Simulation summary

- monoclinic (P21/c) Hf0.5Zr0.5O2 with Sr on 6.25% of the cation sites and Ta on 12.5% of the cation sites, stress-free, one quasi-random Hf13Zr13Ta4Sr2O64 cell: r2SCAN+rVV10 mean Born effective charge of Ta 6.12 e, mean Born effective charge of Hf 5.21 e, mean Born effective charge of Zr 5.30 e, mean Born effective charge of Sr 2.62 e, mean Born effective charge of O -2.60 e